Computed values

Compound & Symmetry & Method & Result \\
\hline
C$_{14}$H$_{12}$CuN$_{4}$O$_{4}$ & #15 & r2SCAN+rVV10 & average Cu Bader charge 1.17 e; average C Bader charge 0.50 e; average O Bader charge -1.24 e; average N Bader charge -1.33 e; average H Bader charge 0.18 e \\
PtAg6Au5 & C2/m & DFT (r2SCAN) & average Pt Bader charge -0.29 e; average Ag Bader charge 0.18 e; average Au Bader charge -0.16 e \\
CsSmSe$_{2}$ & #166 & r2SCAN+rVV10 & average Cs Bader charge 0.77 e; average Sm Bader charge 1.89 e; average Se Bader charge -1.33 e \\
Mg2Rh4AlSi & P4/mmm & DFT (r2SCAN) & average Mg Bader charge 1.61 e; average Rh Bader charge -1.40 e; average Al Bader charge 1.90 e; average Si Bader charge 0.48 e \\
NaAuH$_{3}$ & #2 & r2SCAN+rVV10 & average Na Bader charge 0.86 e; average Au Bader charge -0.14 e; average H Bader charge -0.24 e \\
Zr$_{4}$RhCu$_{3}$ & #166 & DFT (r2SCAN) & average Zr Bader charge 1.36 e; average Rh Bader charge -2.02 e; average Cu Bader charge -1.14 e \\
SrIr3Si7 & R-3c & DFT (r2SCAN) & average Sr Bader charge 1.33 e; average Ir Bader charge -1.62 e; average Si Bader charge 0.50 e \\
Ti$_{4}$AgC$_{3}$ & #194 & DFT (r2SCAN) & average Ti Bader charge 1.65 e; average Ag Bader charge -0.86 e; average C Bader charge -1.91 e \\
Cs2SrPbBr6 & P4/mmm & r2SCAN+rVV10 & average Cs Bader charge 0.89 e; average Sr Bader charge 1.57 e; average Pb Bader charge 1.20 e; average Br Bader charge -0.76 e \\
CePdF6 & P-31c & DFT (r2SCAN) & average Ce Bader charge 2.65 e; average Pd Bader charge 1.42 e; average F Bader charge -0.68 e \\
Sr$_{4}$Au$_{2}$Zn & #166 & DFT (r2SCAN) & average Sr Bader charge 1.25 e; average Au Bader charge -2.10 e; average Zn Bader charge -0.79 e \\
ZrTi$_{2}$Ni$_{2}$Pd$_{2}$As$_{4}$ & #6 & DFT (r2SCAN) & average Zr Bader charge 1.68 e; average Ti Bader charge 1.44 e; average Ni Bader charge -0.13 e; average Pd Bader charge -0.46 e; average As Bader charge -0.85 e \\